Computed values

With PET-OMat-S (machine-learned potential), we obtain for the indium gallium aluminum nitride InGaAlN3 [Cm, No. 8] (+1.2% biaxial strain parallel to (010)) a V/N of 13 Å³ per atom.
With PBE, we obtain for anti-Ruddlesden-Popper Sr4P2O [I4/mmm, No. 139] (+3% biaxial strain parallel to (001)) a calculated direct gap E_g,dir of 1.345 eV.